aluminum nitride (AlN), nearest-neighbor C_N–V_N pair, charge -1, spin 1/2, about Cs symmetry, nucleus: Al with 4 N at 1.87 to 1.89 Å, 5.95 Å from the atom with the most spin / PBEsol on HSE06 geometries / ²⁷Al nuclear quadrupole coupling constant (NQCC) 1.17 MHz / site spin magnetisation (Voronoi-cell integration) 0.010 electrons
alpha-aluminum oxide, N_i, charge +1, spin 1, about C1 symmetry, nucleus: Al with 5 O at 1.78 to 2.00 Å and 1 N at 1.90 Å, 1.9 Å from the atom with the most spin / PBEsol on HSE06 geometries (remark: a lower, rearranged state exists; the ground state is unsure; the sign means little, as η is near 1) / ²⁷Al nuclear quadrupole coupling constant (NQCC) -6.89 MHz